Relaxed structures from a DFT study of a Ge vacancy near the interface of SiO2 on Si0.5Ge0.5(001) strained to Si

They can include metastable forms and reference structures, such as a clean host or a free molecule. Learned potentials proposed many of the starting structures, and made any amorphous part.

A periodic cell (Ge43H6O69Si89, charge -3, net moment 1 μB), relaxed in HSE06:
207
Lattice="10.8886 0 0 0 10.8886 0 0.5626 0.159 30.5215" pbc="T T T"
O 2.865 8.141 0.152
O 8.37 2.656 0.278
Si 1.701 7.069 0.643
Si 1.336 1.217 0.747
Si 4.409 4.152 0.679
Si 3.938 9.295 0.675
Si 7.279 1.533 0.811
Si 7.514 7.337 0.816
Si 9.15 9.094 0.794
Si 9.439 3.765 0.884
Si 2.816 5.393 1.92
Si 8.326 5.482 2.05
Ge 0.139 8.212 2.016
Ge 5.624 8.207 1.992
Si 2.808 10.847 2.047
Ge 5.713 2.781 2.094
Ge 0.111 2.613 2.203
Si 8.275 10.807 2.156
Ge 4.211 1.362 3.41
Si 1.537 4.07 3.431
Ge 4.212 6.754 3.378
Si 7.018 4.152 3.515
Ge 9.709 6.782 3.501
Si 1.495 9.528 3.483
Si 6.881 9.541 3.531
Ge 9.621 1.252 3.597
Si 2.899 2.768 4.829
Si 2.878 8.172 4.81
Si 8.322 2.754 4.893
Ge 0.21 5.403 4.913
Ge 5.569 5.416 4.9
Si 8.267 8.161 4.865
Ge 5.514 10.857 4.929
Ge 0.144 10.795 4.973
Ge 1.548 1.387 6.257
Ge 6.964 1.37 6.278
Si 4.139 4.121 6.301
Si 9.665 4.069 6.287
Ge 1.674 6.742 6.312
Ge 6.868 6.887 6.344
Si 4.207 9.429 6.31
Si 9.608 9.461 6.309
Si 8.267 5.417 7.622
Ge 0.189 8.139 7.645
Si 2.858 10.832 7.622
Ge 0.19 2.78 7.708
Ge 5.578 2.785 7.652
Si 8.249 10.809 7.685
Si 3.188 5.635 7.849
Ge 5.191 7.874 7.941
Ge 9.617 1.349 9.042
Ge 4.187 1.353 9.017
Si 1.667 4.168 8.971
Ge 9.648 6.76 9.031
Si 6.837 9.432 8.968
Si 6.883 4.187 9.077
Si 1.6 9.456 9.056
Ge 5.283 5.676 10.232
Si 3.099 8.071 10.314
Si 2.897 2.779 10.419
Si 8.269 2.798 10.444
Ge 0.205 5.383 10.41
Si 8.252 8.161 10.361
Ge 11.045 10.812 10.442
Ge 5.57 10.856 10.417
Ge 1.574 1.36 11.803
Ge 6.912 1.399 11.839
Si 4.271 4.123 11.789
Si 9.677 4.089 11.829
Ge 6.922 6.747 11.762
Ge 1.626 6.817 11.758
Si 9.587 9.459 11.765
Si 4.147 9.556 11.807
Ge 10.988 8.11 13.141
Ge 5.601 8.251 13.135
Si 8.233 10.798 13.133
Ge 11.074 2.733 13.209
Si 2.922 5.401 13.199
Si 8.326 5.432 13.213
Ge 5.552 2.808 13.319
Si 2.874 10.893 13.283
Ge 9.621 1.249 14.457
Si 1.461 9.452 14.512
Si 1.597 4.081 14.603
Ge 4.269 6.863 14.565
Si 6.909 9.537 14.626
Si 7.029 4.148 14.677
Ge 9.64 6.785 14.691
Ge 4.168 1.409 14.788
Si 10.933 10.713 15.823
Si 8.371 2.657 15.907
Si 2.804 8.17 15.928
Ge 11.13 5.393 16.031
Si 8.254 8.226 16.033
Ge 5.816 5.708 16.061
Ge 5.62 10.89 16.139
Si 3.01 3.002 16.18
O 1.063 0.833 16.623
Si 10.073 3.615 17.177
Si 4.23 4.608 17.305
Si 1.835 6.574 17.343
Si 3.987 9.595 17.328
Si 9.42 9.743 17.306
Si 7.324 1.167 17.369
Si 0.791 2.017 17.682
O 2.282 2.66 17.678
Ge 6.934 7.174 17.739
O 3.078 5.644 17.887
O 8.42 10.933 17.883
H 3.09 10.535 18.057
H 9.644 4.003 18.537
O 5.02 3.978 18.599
O 9.993 8.954 18.645
O 6.828 2.017 18.689
O 1.108 7.19 18.679
Si 5.342 8.544 18.862
O 11.216 1.292 19.063
Si 6.327 3.407 19.335
O 7.547 4.479 19.429
Si 10.639 7.669 19.386
O 9.597 6.419 19.47
Si 8.009 6.038 19.623
O 5.939 9.834 19.733
O 4.771 7.536 20.052
Si 10.921 1.269 20.63
O 5.844 3.103 20.843
O 11.057 8.155 20.883
O 9.334 1.204 21.013
O 0.66 2.614 21.242
O 7.759 6.324 21.234
Si 5.644 10.407 21.209
O 0.694 10.797 21.232
O 4.649 0.787 21.282
O 3.261 2.967 21.52
Si 4.591 7.682 21.647
Si 4.727 2.345 21.707
Si 10.929 9.443 21.835
O 7.039 10.905 21.839
O 1.611 4.972 21.937
O 3.071 7.272 22.022
Si 8.595 0.252 22.101
Si 1.799 3.353 22.094
O 4.942 9.213 22.065
O 9.348 9.71 22.091
O 5.557 6.707 22.496
Si 7.05 6.123 22.671
Si 2.35 6.087 22.842
O 6.995 4.567 23.143
O 5.23 2.532 23.24
O 0.767 9.166 23.245
O 8.747 0.919 23.558
O 1.569 2.838 23.605
O 3.483 5.261 23.646
O 1.345 6.715 23.932
O 7.769 6.954 23.868
Si 6.215 3.498 24.085
H 2.006 3.269 24.345
Si 0.68 8.094 24.441
O 10.047 7.779 24.802
O 7.224 2.555 24.917
Si 8.108 1.203 25.004
O 5.341 4.331 25.162
Si 3.936 5.112 25.178
Si 8.61 7.229 25.222
O 7.2 10.813 25.454
O 1.418 8.679 25.731
O 2.754 4.217 25.838
O 4.084 6.564 25.844
O 9.346 1.462 26.005
O 8.764 5.833 26.038
O 7.955 8.376 26.167
O 5.446 8.832 26.236
H 2.861 10.623 26.428
Si 6.887 9.565 26.453
O 0.791 2.676 26.687
Si 4.561 7.658 26.942
Si 2.156 9.446 26.949
Si 10.179 2.231 27.155
Si 2.061 3.563 27.151
O 9.387 3.615 27.475
Si 9.008 5.197 27.514
O 3.248 8.385 27.546
O 3.17 2.63 27.846
O 5.336 4.158 27.932
O 6.917 10.182 27.946
O 5.431 6.834 28.033
O 1.063 9.928 28.033
O 1.641 4.765 28.12
O 10.229 6.029 28.198
O 5.404 1.457 28.292
O 7.632 5.368 28.328
O 10.351 1.158 28.352
Si 4.609 2.838 28.558
Si 6.052 5.452 28.629
Si 6.17 0.231 29.051
Si 0.602 5.523 29.106
Si 11.028 10.752 29.09
O 9.93 9.747 29.721
O 1.429 6.701 29.819
O 5.107 10.203 29.847
H 7.791 7.265 29.9
O 7.264 0.915 29.999
O 4.443 3.169 30.121
O 10.887 4.455 30.128
O 5.782 5.384 30.217
O 1.011 0.35 30.336
H 2.51 2.278 30.296

A periodic cell (Ge43H6O69Si89, charge -2), relaxed in HSE06:
207
Lattice="10.8886 0 0 0 10.8886 0 0.5626 0.159 30.5215" pbc="T T T"
O 2.876 8.138 0.16
O 8.375 2.666 0.28
Si 1.708 7.068 0.638
Si 1.343 1.208 0.746
Si 4.412 4.156 0.668
Si 3.948 9.293 0.672
Si 7.286 1.538 0.802
Si 7.531 7.334 0.823
Si 9.161 9.097 0.79
Si 9.45 3.768 0.882
Si 2.82 5.392 1.917
Ge 0.149 8.214 2.015
Ge 5.637 8.209 1.989
Si 2.816 10.839 2.048
Ge 5.721 2.79 2.083
Si 8.346 5.484 2.062
Si 8.288 10.814 2.147
Ge 0.12 2.612 2.197
Ge 4.222 1.366 3.393
Si 1.54 4.066 3.428
Ge 4.221 6.753 3.366
Si 7.026 4.153 3.51
Ge 9.736 6.783 3.511
Si 1.504 9.523 3.485
Si 6.901 9.546 3.521
Ge 9.631 1.253 3.593
Si 2.893 2.748 4.815
Si 2.896 8.168 4.807
Si 8.332 2.76 4.886
Ge 0.235 5.4 4.928
Ge 5.573 5.416 4.89
Si 8.288 8.171 4.86
Ge 5.54 10.879 4.907
Ge 0.152 10.791 4.967
Ge 1.547 1.374 6.262
Ge 6.985 1.377 6.276
Si 4.147 4.093 6.268
Si 9.661 4.075 6.287
Ge 1.709 6.742 6.33
Ge 6.878 6.893 6.318
Si 4.225 9.459 6.274
Si 9.631 9.46 6.315
Ge 5.573 2.777 7.644
Si 8.261 5.435 7.62
Si 2.875 10.822 7.624
Ge 0.18 2.772 7.7
Ge 0.206 8.123 7.655
Si 8.269 10.816 7.683
Si 3.203 5.562 7.849
Ge 5.239 7.943 7.88
Ge 4.186 1.353 9.023
Ge 9.623 1.353 9.049
Si 1.648 4.146 8.98
Si 6.817 4.245 9.047
Ge 9.646 6.761 9.037
Si 6.851 9.453 8.968
Si 1.673 9.387 9.052
Ge 5.144 5.724 10.269
Si 2.871 2.757 10.424
Si 8.232 2.832 10.449
Ge 0.197 5.38 10.414
Si 3.189 7.993 10.404
Si 8.244 8.163 10.358
Ge 11.077 10.775 10.445
Ge 5.573 10.863 10.421
Ge 1.555 1.351 11.818
Ge 6.905 1.41 11.842
Si 4.201 4.116 11.812
Si 9.657 4.1 11.833
Ge 1.613 6.792 11.79
Ge 6.877 6.778 11.753
Si 9.58 9.457 11.766
Si 4.174 9.57 11.843
Si 8.229 10.806 13.134
Ge 11.048 2.734 13.213
Si 2.886 5.389 13.249
Si 8.29 5.438 13.201
Ge 10.979 8.12 13.15
Ge 5.607 8.265 13.181
Ge 5.549 2.822 13.318
Si 2.857 10.895 13.296
Ge 9.607 1.252 14.467
Si 1.452 9.453 14.527
Si 1.56 4.068 14.633
Ge 4.259 6.861 14.581
Si 6.917 9.557 14.649
Si 7.015 4.159 14.689
Ge 9.616 6.789 14.684
Ge 4.157 1.42 14.786
Si 10.923 10.722 15.834
Si 8.361 2.663 15.914
Si 2.797 8.172 15.94
Ge 11.097 5.398 16.042
Si 8.253 8.236 16.046
Ge 5.803 5.713 16.08
Ge 5.609 10.905 16.144
Si 2.991 2.999 16.194
O 1.053 0.855 16.611
Si 10.057 3.618 17.197
Si 4.213 4.607 17.317
Si 1.815 6.58 17.348
Si 3.979 9.604 17.334
Si 9.416 9.752 17.324
Si 7.311 1.178 17.38
Si 0.78 2.019 17.696
O 2.275 2.657 17.693
Ge 6.929 7.181 17.746
O 3.053 5.64 17.882
O 8.406 10.94 17.881
H 3.073 10.546 18.048
O 5.003 3.98 18.606
H 9.616 4 18.552
O 6.815 2.028 18.693
O 1.094 7.201 18.678
O 9.984 8.964 18.659
Si 5.337 8.555 18.871
O 11.197 1.278 19.061
Si 6.312 3.414 19.347
O 7.531 4.489 19.424
Si 10.63 7.676 19.401
O 9.588 6.425 19.468
Si 8.003 6.042 19.634
O 5.935 9.844 19.732
O 4.766 7.54 20.048
Si 10.916 1.268 20.635
O 5.835 3.111 20.852
O 11.053 8.157 20.892
O 9.33 1.205 21.018
O 0.661 2.617 21.225
O 7.754 6.329 21.238
Si 5.641 10.412 21.215
O 0.692 10.797 21.234
O 4.649 0.793 21.281
O 3.256 2.97 21.527
Si 4.585 7.683 21.648
Si 4.721 2.348 21.718
Si 10.929 9.447 21.847
O 7.037 10.904 21.842
O 1.605 4.974 21.934
O 3.066 7.271 22.014
Si 8.593 0.254 22.11
Si 1.791 3.355 22.093
O 4.936 9.215 22.06
O 9.348 9.713 22.1
O 5.553 6.709 22.492
Si 7.044 6.124 22.678
Si 2.346 6.087 22.841
O 6.99 4.567 23.144
O 5.229 2.531 23.248
O 0.769 9.17 23.253
O 8.745 0.924 23.564
O 1.55 2.839 23.601
O 3.48 5.262 23.643
O 1.347 6.717 23.933
O 7.762 6.955 23.873
Si 6.213 3.5 24.091
H 1.987 3.264 24.343
Si 0.679 8.094 24.447
O 10.044 7.778 24.798
O 7.223 2.56 24.925
Si 8.107 1.208 25.01
O 5.339 4.335 25.165
Si 3.933 5.115 25.175
Si 8.609 7.229 25.224
O 7.199 10.817 25.459
O 1.411 8.674 25.741
O 2.751 4.218 25.836
O 4.08 6.567 25.844
O 9.343 1.464 26.014
O 8.764 5.834 26.042
O 7.956 8.376 26.171
O 5.447 8.835 26.235
H 2.861 10.622 26.416
Si 6.888 9.565 26.452
O 0.791 2.677 26.692
Si 4.561 7.66 26.939
Si 2.16 9.448 26.947
Si 2.062 3.564 27.149
Si 10.179 2.233 27.159
O 9.39 3.618 27.487
Si 9.01 5.199 27.516
O 3.252 8.389 27.55
O 3.171 2.633 27.849
O 5.342 4.158 27.934
O 6.919 10.179 27.95
O 5.432 6.837 28.032
O 1.077 9.937 28.04
O 1.646 4.767 28.122
O 10.23 6.032 28.205
O 5.406 1.458 28.294
O 7.636 5.374 28.336
O 10.353 1.162 28.362
Si 4.612 2.839 28.554
Si 6.054 5.456 28.624
Si 6.175 0.233 29.046
Si 0.607 5.527 29.101
Si 11.033 10.753 29.089
O 9.938 9.741 29.721
O 1.434 6.706 29.821
H 7.815 7.245 29.911
O 5.116 10.209 29.855
O 7.27 0.917 30
O 4.444 3.169 30.121
O 10.901 4.464 30.138
O 5.782 5.391 30.216
H 2.528 2.261 30.294
O 1.003 0.344 30.352

A periodic cell (Ge87H12O138Si178, charge +1, net moment 1 μB), relaxed in HSE06:
415
Lattice="10.8886 10.8886 0 -10.8886 10.8886 0 0.5626 0.159 30.5215" pbc="T T T"
O 2.863 8.154 0.148
O -8.035 8.157 0.171
O -2.521 2.666 0.29
O -2.511 13.546 0.27
Si 1.698 7.072 0.588
Si -6.953 9.309 0.649
Si 3.941 9.309 0.627
Si -6.487 15.034 0.619
Si 4.411 15.025 0.642
Si 1.694 17.957 0.612
Si -1.747 9.093 0.748
Si -9.562 12.097 0.716
Si 1.327 12.1 0.694
Si -3.373 7.321 0.798
Si -3.598 12.409 0.762
Si 7.283 12.415 0.782
Si -1.43 14.654 0.838
Si -3.374 18.222 0.768
Si -1.742 19.987 0.755
Si -1.445 3.775 0.865
Si 2.818 5.396 1.868
Ge 5.626 8.209 1.934
Si 2.823 16.281 1.885
Ge -5.263 8.207 1.952
Ge 0.133 8.215 1.96
Si -8.082 10.859 2.035
Si 2.817 10.864 2.005
Ge -5.179 13.655 2.027
Si -2.559 16.369 1.994
Ge 0.126 19.106 1.99
Si -2.562 5.478 2.054
Si -2.597 10.808 2.122
Si 8.289 10.808 2.134
Ge 5.712 13.652 2.076
Ge 0.12 2.618 2.177
Ge 0.127 13.503 2.164
Ge -6.677 6.76 3.327
Ge 4.213 6.759 3.304
Si 1.552 4.074 3.384
Si 1.481 9.547 3.405
Ge 4.212 12.239 3.397
Ge -6.669 12.275 3.373
Si -3.854 15.011 3.428
Si 1.551 14.951 3.385
Si -3.873 4.133 3.496
Ge -1.149 6.792 3.463
Si -9.404 9.536 3.452
Si -3.999 9.538 3.48
Si 6.878 9.531 3.48
Ge -1.192 17.663 3.455
Ge -1.251 12.146 3.554
Ge 9.63 12.149 3.568
Si 2.861 8.178 4.715
Si -8.013 8.165 4.762
Si -2.577 8.187 4.81
Si -2.564 13.64 4.842
Si 2.886 13.64 4.807
Si -8.004 13.659 4.803
Ge -5.298 16.291 4.777
Ge 0.19 16.268 4.842
Ge 5.562 16.314 4.844
Si -2.614 19.069 4.821
Si -2.564 2.742 4.878
Ge 0.212 5.375 4.869
Ge 0.156 10.796 4.922
Ge 5.538 10.836 4.907
Ge -5.349 10.884 4.863
Ge 0.138 21.692 4.948
Ge -3.907 6.812 6.233
Ge 1.622 6.819 6.23
Si 4.126 9.434 6.247
Si -6.728 9.51 6.217
Ge 1.55 12.248 6.231
Ge -9.332 12.268 6.236
Ge -3.912 12.262 6.236
Si -1.215 14.943 6.235
Si -6.668 15.006 6.214
Si 4.194 14.969 6.241
Ge -3.97 17.679 6.241
Ge 1.572 17.683 6.222
Si -1.209 4.066 6.263
Si -1.265 9.486 6.273
Ge 6.957 12.247 6.263
Si -1.298 20.361 6.282
Si -2.571 5.402 7.627
Ge -5.313 8.208 7.631
Ge 0.162 8.157 7.634
Si -8.04 10.846 7.632
Si 2.854 10.836 7.632
Si -2.588 10.859 7.65
Ge -5.315 13.645 7.618
Si -2.568 16.295 7.594
Ge 0.143 19.046 7.633
Ge 0.215 2.792 7.672
Si 3.14 5.63 7.655
Ge 5.28 7.876 7.718
Si 8.221 10.786 7.663
Ge 0.157 13.624 7.659
Ge 5.583 13.651 7.655
Si 2.878 16.303 7.655
Si 1.687 4.21 9.029
Ge -1.228 6.77 9.034
Si 6.798 9.389 9.043
Si -3.934 9.54 9.045
Si 1.547 9.491 9.033
Ge 4.183 12.24 9.018
Ge -6.701 12.252 9.01
Si -3.924 14.993 8.986
Si 1.548 14.958 9.048
Si 6.991 14.974 9.047
Ge -1.244 17.649 9.03
Si 1.51 20.405 9.032
Ge -1.26 12.249 9.065
Ge 9.625 12.231 9.059
Ge 4.207 17.7 9.065
Si 2.886 2.758 10.426
Ge 0.185 5.396 10.438
Si -2.588 8.168 10.394
Si 8.282 8.163 10.38
Ge -5.329 10.891 10.437
Ge 5.551 10.873 10.443
Si 2.887 13.63 10.446
Ge 0.155 16.275 10.445
Si 2.88 8.224 10.508
Ge 0.159 10.832 10.479
Si 8.305 13.643 10.469
Si -2.614 13.666 10.492
Ge -5.237 16.277 10.509
Ge 5.617 16.305 10.46
Si 2.846 19.097 10.451
Ge 0.138 21.729 10.456
Si -1.288 9.485 11.805
Si 9.585 9.491 11.793
Si -6.726 9.58 11.838
Ge -9.334 12.252 11.831
Si 4.226 14.964 11.849
Si -1.21 4.075 11.855
Si 4.185 4.086 11.854
Ge -3.878 6.811 11.864
Ge 1.557 6.78 11.859
Ge 6.998 6.856 11.882
Si 4.158 9.608 11.877
Ge 1.566 12.244 11.853
Ge -3.983 12.29 11.879
Ge 6.919 12.283 11.87
Si -1.236 14.976 11.868
Ge 1.541 17.666 11.851
Ge 0.175 2.729 13.245
Ge 0.07 8.137 13.218
Ge -5.315 8.246 13.18
Ge 5.56 8.268 13.218
Si -2.658 10.806 13.172
Si 8.226 10.803 13.172
Ge 0.167 13.618 13.246
Si 2.921 16.298 13.25
Ge 0.058 19.017 13.194
Si -2.532 5.418 13.271
Si 2.912 5.418 13.282
Si -8.026 10.898 13.302
Si -2.552 16.3 13.291
Si 2.856 10.912 13.352
Ge -5.324 13.696 13.372
Ge 5.553 13.684 13.363
Ge -1.281 12.144 14.499
Ge 9.609 12.142 14.496
Si 1.455 20.348 14.536
Si 1.582 4.063 14.646
Ge 4.263 6.86 14.643
Si -3.982 9.539 14.647
Si 1.462 9.458 14.565
Si 1.589 14.959 14.629
Ge 4.263 17.746 14.617
Si 6.914 9.55 14.67
Si -3.877 15.048 14.743
Si 7.025 15.038 14.717
Ge -1.252 6.783 14.758
Ge -6.74 12.294 14.817
Ge 4.168 12.305 14.84
Ge -1.258 17.692 14.753
Si 0.045 10.734 15.869
Si 10.94 10.73 15.857
Si 8.373 13.552 15.947
Si 2.798 8.18 15.983
Si -2.517 13.552 15.951
Si 2.799 19.073 15.953
Ge 0.242 5.384 16.076
Ge -5.064 5.721 16.102
Ge 5.82 5.726 16.132
Si -2.644 8.242 16.071
Si 8.247 8.246 16.086
Ge 0.245 16.277 16.055
Si 3.004 3 16.223
Ge -5.269 10.89 16.154
Ge 5.617 10.892 16.178
Si 3.001 13.899 16.223
O 1.08 0.893 16.574
O 1.071 11.785 16.587
Si -0.813 3.611 17.228
Si -0.814 14.516 17.219
Si -6.908 9.612 17.349
Si 4.231 15.506 17.344
Si 4.227 4.606 17.358
Si 1.824 6.58 17.387
Si 3.984 9.612 17.37
Si -1.465 9.757 17.354
Si 9.435 9.762 17.358
Si -3.579 12.063 17.404
Si 7.317 12.066 17.407
Si 1.827 17.48 17.368
Si 0.797 2.007 17.718
O 2.288 2.66 17.71
Si 0.79 12.909 17.721
O 2.28 13.563 17.708
Ge -3.949 7.185 17.777
Ge 6.946 7.189 17.793
O 3.065 5.64 17.899
O -2.482 10.94 17.89
O 8.42 10.947 17.892
O 3.071 16.547 17.881
H -7.821 10.575 18.022
H 3.068 10.573 18.041
H -1.254 4.017 18.572
O -5.872 14.865 18.63
H -1.255 14.932 18.56
O 5.017 14.874 18.617
O 1.099 7.21 18.696
O -0.902 8.953 18.665
O -4.081 12.915 18.697
O 6.809 12.918 18.698
O 1.096 18.099 18.679
O -0.897 19.848 18.672
Si -5.555 8.563 18.894
Si 5.338 8.563 18.908
O 0.321 1.221 19.045
O 0.308 12.136 19.052
O -3.344 4.484 19.412
Si -0.255 7.676 19.432
Si -4.564 14.299 19.381
Si 6.32 14.303 19.374
O -3.341 15.372 19.416
Si -0.248 18.567 19.432
O -1.291 6.42 19.464
O -1.289 17.313 19.475
Si -2.869 6.029 19.657
O -4.96 9.86 19.724
O 5.941 9.855 19.738
Si -2.864 16.915 19.67
O -6.127 7.54 20.046
O 4.764 7.539 20.055
Si 0.051 1.253 20.635
Si 0.037 12.15 20.642
O 0.163 8.161 20.912
O -5.031 13.995 20.878
O 5.846 14 20.869
O 0.184 19.05 20.909
O -1.548 12.094 21.016
O 9.355 12.086 21.012
O 0.693 2.625 21.158
O -3.13 6.324 21.241
Si -5.244 10.419 21.224
Si 5.659 10.415 21.237
O -10.165 10.795 21.245
O 0.706 10.795 21.238
O 0.681 13.513 21.181
O -6.236 11.687 21.283
O 4.666 11.681 21.294
O -3.126 17.202 21.255
O 3.273 2.987 21.519
O 3.268 13.86 21.522
Si -6.306 7.681 21.656
Si 4.584 7.68 21.664
Si -6.164 13.238 21.738
Si 4.726 13.236 21.739
O -3.84 10.902 21.829
O 7.064 10.899 21.838
O 1.608 4.984 21.907
Si 0.05 9.456 21.873
O 1.613 15.864 21.926
Si 0.069 20.341 21.875
O 3.062 7.281 22.016
O 3.064 18.159 22.011
Si 1.796 3.365 22.065
O -5.946 9.213 22.053
O 4.958 9.207 22.066
O -1.529 9.725 22.118
O 9.377 9.719 22.117
Si 8.617 11.145 22.118
Si -2.289 11.151 22.118
Si 1.797 14.244 22.08
O -5.332 6.703 22.481
O 5.549 6.687 22.482
Si -3.845 6.119 22.686
Si -3.851 16.999 22.696
Si 2.34 6.089 22.833
Si 2.352 16.971 22.843
O -3.892 4.563 23.145
O -3.895 15.443 23.157
O 0.783 9.174 23.271
O -5.661 13.412 23.266
O 5.233 13.421 23.264
O 0.802 20.056 23.273
O 1.525 2.836 23.561
O 3.476 5.26 23.63
O -2.155 11.836 23.564
O 8.758 11.832 23.562
O 1.536 13.712 23.577
O 3.495 16.148 23.636
O 1.342 6.71 23.929
O -3.127 6.96 23.867
O 1.363 17.596 23.945
O -3.149 17.846 23.883
Si -4.678 14.383 24.11
Si 6.223 14.39 24.102
H 1.958 3.249 24.311
H 1.981 14.119 24.324
Si 0.681 8.085 24.455
Si 0.685 18.967 24.456
O -0.844 7.775 24.8
O -0.846 18.651 24.767
O 7.232 13.45 24.938
Si -2.791 12.094 25.016
Si 8.108 12.094 25.007
O -3.676 13.445 24.957
Si 3.924 5.118 25.162
Si -2.278 7.224 25.218
O -5.556 15.232 25.171
O 5.353 15.233 25.174
Si 3.939 15.997 25.169
Si -2.277 18.115 25.217
O 7.2 10.81 25.439
O -3.692 10.805 25.452
O 2.742 4.22 25.823
O 4.066 6.567 25.84
O 1.408 8.652 25.76
O 2.763 15.082 25.819
O 1.383 19.533 25.778
O 4.067 17.441 25.86
O -2.131 5.821 26.029
O -1.556 12.334 26.028
O 9.334 12.328 26.032
O -2.123 16.717 26.035
O -2.933 8.361 26.176
O 7.975 8.374 26.175
O -5.445 8.819 26.227
O 5.458 8.825 26.222
Si -4.004 9.548 26.433
Si 6.898 9.558 26.429
H -8.038 10.61 26.393
H 2.853 10.626 26.403
O 0.784 2.666 26.67
O 0.788 13.559 26.68
Si -6.333 7.653 26.938
Si 4.563 7.66 26.923
Si -8.728 9.44 26.946
Si 2.168 9.446 26.94
Si -0.711 2.228 27.15
Si 2.054 3.552 27.121
Si -0.71 13.118 27.15
Si 2.061 14.444 27.124
O -1.496 3.612 27.494
Si -1.887 5.19 27.497
O -1.493 14.502 27.494
Si -1.881 16.081 27.502
O -7.631 8.393 27.563
O 3.269 8.402 27.555
O -7.725 13.506 27.826
O -3.979 10.157 27.941
O 6.928 10.177 27.933
O 3.158 13.513 27.853
O -5.55 15.041 27.926
O 5.327 15.049 27.941
O 5.429 6.835 28.027
O 1.638 4.737 28.123
O -5.466 6.839 28.052
O 1.098 9.934 28.056
O 1.652 15.657 28.096
O 1.103 20.834 28.066
O -0.67 6.028 28.196
O -0.669 16.919 28.209
O -3.255 5.367 28.334
O -5.479 12.346 28.285
O 5.414 12.354 28.282
O -3.251 16.255 28.336
O -0.523 12.059 28.372
O 10.368 12.067 28.378
Si -6.287 13.721 28.521
Si 4.602 13.723 28.538
Si -4.834 16.342 28.597
Si 6.053 16.343 28.613
Si -4.715 11.113 29.014
Si 6.181 11.123 29.01
Si 0.6 5.522 29.069
Si 0.142 10.748 29.071
Si 11.033 10.757 29.079
Si 0.612 16.411 29.066
O -0.966 9.733 29.695
O 9.925 9.742 29.703
O 1.435 6.706 29.787
O 5.116 10.217 29.83
O 1.43 17.589 29.811
H -3.091 7.204 29.896
O -5.781 10.222 29.853
H -3.103 18.142 29.861
O -3.613 11.78 29.981
O 7.264 11.793 29.998
O -6.473 14.049 30.098
O 4.434 14.034 30.121
O 0.043 15.342 30.123
H 2.495 2.25 30.246
O 0.013 4.491 30.152
H 2.479 13.141 30.213
O -5.103 16.271 30.202
O 5.798 16.258 30.221
O -9.93 11.21 30.396
O 0.963 11.2 30.385
